Computed values

At the r2SCAN level, interstitial Sn in amorphous SiOCN containing 11% H (charge state +1, ground-state site in each structural model, averaged over models) (remark: this method missed its lab check; the glass is a bond-switching model) shows a separation of the tin atom from its closest neighbor of 2.36 angstrom.